| formula | space group | functional | remark | energy relative to the Ia-3 structure [meV/atom] |
|---|---|---|---|---|
| O₃Y₂ | Pbcn | TPSS | doubtful: it includes the strain energy of another functional's geometry | 62.10 |